Calculated properties

| compound | system | functional | remark | phonon frequency at 50% cumulative lattice thermal conductivity [THz] | MFP below which phonons contribute 50% of the lattice thermal conductivity [nm] |
|---|---|---|---|---|---|
| 4H-SiC | Zr dopant on a C site, 4H polytype, C k site, charge state +2, Zr relaxed off-site, free-carrier scattering neglected, defect concentration 1×10²⁰ cm⁻³, T = 300 K, RTA | HSE06 (partly with r²SCAN force constants) + T-matrix and Boltzmann transport | the same calculation in r2SCAN missed its lab check on dopants that give free carriers; the defect's scattering is probably a little low; from a small supercell, whose images affect the defect strongly | 2.1 | 2400 |